Q: What does LAK on r²SCAN geometries give for an O atom (bonded to 1 In and 2 Ga; 3.41 Å from the defect) at an O vacancy holding two H (charge 0; as two H on metals; the missing O was bonded to 1 In and 2 Ga; nearest metals Ga at 1.9 Å, Ga at 2.0 Å, In at 2.3 Å, In at 3.2 Å and Ga at 3.2 Å) in amorphous In-Ga oxide (In:Ga = 3:1) (remark: such values missed their lab check; a learned potential made the glass)?
A: The ¹⁷O quadrupolar coupling constant C_Q is 5.76 MHz.

Task: estimate the LC-ωPBE-D3(BJ)/SMD//B3LYP-D4 result for the reaction in which H₂PO₄⁻ helps water split the Si–N bond of the silicon nitride model fragment Si(NH₂)₃-N(SiH₃)₂ in an aqueous medium (3 additional explicit water molecules, 1 M etchant, associative mechanism) (remark: this method missed its lab check).
Answer: relative Gibbs energy of TS4 (Si-N bond breaking, 25 °C, separated reactants set to zero) 18.3 kJ/mol and G_rel of the product complex (25 °C, reference: infinitely separated reactants) -73.4 kJ/mol

Q: What does LAK with a full core hole on r²SCAN geometries give for an O atom (neighbours Ga at 1.82 Å (which has 4 O), Ga at 1.86 Å (4 O), In at 2.06 Å (6 O)) in amorphous InGaZnO₄ (defect-free quenched configuration #3, spectral broadening 1 eV, measured ZnO peak used as the energy calibration standard) (remark: not checked against measurements; a learned potential made the glass)?
A: The peak absorption cross section at the oxygen K edge (1st peak out of 3) is 1.11 Mb, the absolute height of the 2nd of 3 peaks in the oxygen K-edge absorption spectrum is 0.91 Mb and the O K-edge XAS peak height (absolute cross section, 3rd of 3 peaks) is 0.38 Mb.

Task: estimate the r²SCAN on r²SCAN+rVV10 geometries result for a Si atom (in SiH3; bonded to 3 H, and to Si and Ti of the surface) of reacted Si2H6 (split into 2 × SiH3 (on Si and Ti)) on TiSi₂(001) (Strukturbericht C54, clean surface) (θ = 0.64 nm⁻²) (remark: the thin slab distorts; the surface is metastable, as it has a lower form; other products may be lower).
Answer: ground-state Bader charge of Si 1.62 e, Q_Bader of Si (final state, incl. core-hole charge) 0.67 e and increase in the adsorbate's Bader electron population with the core hole (an overestimate of the charge transfer) 1.00

Task: estimate the HSE06 result for Rh on Sn's site in alpha-SnO (P4/nmm) (remark: this method missed its lab check).
Answer: maximum stable charge state 0.00 e and lowest stable defect charge state -1 e

Task: estimate the r²SCAN+rVV10 result for a surface Al atom (bonded to 4 O, and to C of the adsorbate; 1.4 Å below the adsorbate-free surface's top heavy atom) beside reacted C2H2 (turned into C2H3O (with OH from the slab, on Al)) on amorphous Al₂O₃ surface with OH at an areal density of 7.2 nm⁻² (θ = 0.90 nm⁻²) (remark: one small patch, and a learned potential made the glass; the surface is metastable, as it has a lower form; other products may be lower).
Answer: length of the shortest aluminum–oxygen bond 1.78 angstrom, distance from Al to its farthest bonded O neighbor 2.15 angstrom and bond length between surface Al and adsorbate C 1.95 angstrom

Q: What does PBEsol ΔSCF on r²SCAN+rVV10 geometries give for a Cl atom (bonded to 3 W of the surface) of reacted SiMe3Cl (split into C3H9Si (on W) and Cl (on W)) on adsorbate-free W (110) facet (θ = 0.88 nm⁻²) (remark: its lab check passed, but had no case like this; other products may be lower)?
A: The Cl 2p3/2 XPS peak position on a Fermi-referenced binding-energy scale calibrated with one measured line is 199.70 eV.

Q: What does HSE06 give for D022 vanadium trialuminide (I4/mmm) (r2SCAN-relaxed structure) (remark: its Fermi surface is small, so slight doping could change this greatly)?
A: The v_F (Fermi-surface average) is 3.44 ×10⁵ m/s.

Task: estimate the r²SCAN+rVV10 result for Si(111), H-capped at every top Si atom, with Br in place of 0.9 H per nm² (1.15 nm^2 surface supercell).
Answer: Bader charge state (average net charge) of newly added Br attached to 1 Si -0.69 e and mean Br-Si bond length for added bromine bonded to 1 Si 2.257 angstrom

Q: What does ωB97M-V/SMD//B3LYP-D4 with 12 explicit outer waters and a learned potential's vibrations give for the aqueous conversion of [Zn(C2O4)(OH)(H2O)2]⁻ (square pyramidal, singlet, ligand bound by 2 carboxyl O) to [Zn(C2O4)(OH)(H2O)3]⁻ (octahedral, singlet, ligand bound by 2 carboxyl O) (balanced by liquid water; ligand, in any protonation state: oxalate) (remark: not checked against measurements; unsure by about 10 kJ/mol)?
A: The standard Gibbs free energy change at 25 °C is 9.0 kJ/mol.

Q: What does rev-vdW-DF2//r²SCAN+rVV10 give for the reaction SiMe2(tBu)(NMe2) → SiMe2(tBu)* + NMe2* (SiMe2(tBu)(NMe2) = (tert-butyl)(dimethylamino)dimethylsilane) on bare Ru(0001) (1.01 nm² cell) (remark: r2SCAN+rVV10 missed its lab check on barriers; a lower path may exist; crowded by its periodic images)?
A: The activation energy E_a referenced to the adsorbed state is 1.23 eV and the apparent activation energy relative to the separated reactants is 0.25 eV.

Task: estimate the r2SCAN result for Si3Ge (P-4m2) with B on 6.25% of the Ge sites (7.5×10²⁰ cm⁻³) (ordered alloy, periodic array of neutral dopants, at the undoped r2SCAN lattice, no spin-orbit coupling) (remark: not checked against measurements).
Answer: shift of the valence band maximum on doping, referenced to the host atomic cores 0.062 eV, valence-band-edge spectral weight after doping 99 %, B contribution to the valence band maximum 2.0 %, energy shift of the bottom of the conduction band on doping, with the cores of the host atoms lined up 0.074 eV, remaining spectral weight at the bottom of the conduction band 95 % and CBM weight on B 0.6 %